DFT results

Zn<sub>2</sub>Ge<sub>2</sub>AsP<sub>3</sub> [C2], 1.5 GPa
functional: PBEsol
hole mass (harmonic mean over directions): 0.179 m_e